According to r²SCAN+rVV10, a surface Si atom (bonded to 3 Si, and to S of the adsorbate; 0.4 Å below the adsorbate-free surface's top heavy atom; one of 2 alike) beside intact adsorbed SF4 on unpassivated silicon (100) in the p(2×2) tilted-dimer structure (adsorption density 0.85 nm⁻²) (remark: at best metastable, as a reacted form is lower) has a smallest bonded Si–Si distance of 2.35 Å, a length of the longest silicon–silicon bond of 2.38 Å and a bond length between surface Si and adsorbate S of 2.36 Å. At the r²SCAN+rVV10 level, a surface Si atom (bonded to 3 Si and 4 Ti, and to N of the adsorbate; level with the adsorbate-free surface's top heavy atom) beside intact adsorbed benzotriazole on TiSi2(001) (Strukturbericht C54, clean surface) (adsorption density 0.64 nm⁻²) (remark: the thin slab distorts; the surface is metastable, as it has a lower form) shows a smallest bonded Si–Si distance of 2.49 Å, a length of the longest silicon–silicon bond of 2.62 Å, a smallest bond length d(Si–Ti) of 2.59 Å, a longest Si-Ti bond distance of 2.85 Å and a bond length between surface Si and adsorbate N of 1.86 Å.